Simulation summary

The reaction Si-H* + MgCp2 → Si-Mg(C5H5)* + CpH (ligand exchange on a hydrogen-ended surface) on Si(100) (2×1) surface with two H per dimer, one on each dimer atom (lateral cell area of 1.18 nm²) was studied in HSE06-D3(BJ)//r2SCAN+rVV10 (remark: not checked against measurements), where its energy of adsorption before reaction, with negative values for bound states equals -0.62 eV, its net reaction energy including product desorption, from separated reactants to separated products equals 0.46 eV, its pre-desorption reaction energy, from separated reactants to adsorbed products equals 0.01 eV and its energy needed to release the adsorbed product into the gas phase equals 0.45 eV.

Within rev-vdW-DF2//r2SCAN+rVV10, the reaction O-Hf(C5H5)(NMe2)2* + NH3 → O-Hf(C5H5)(NH2)(NMe2)* + HNMe2 (co-reactant's ligand exchange; following O-H* + HfCp(NMe2)3 → O-Hf(C5H5)(NMe2)2* + HNMe2; the grafted Hf is bonded to one O of the surface) on α-cristobalite SiO2(101) with 4.9 Q3 silanols (single Si-OH) per nm² (lateral cell area of 1.63 nm²) (remark: not checked against measurements) is found to have an energy of adsorption before reaction, with negative values for bound states of -0.70 eV and a reaction energy from separated reactants to separated products, best site found of -0.04 eV.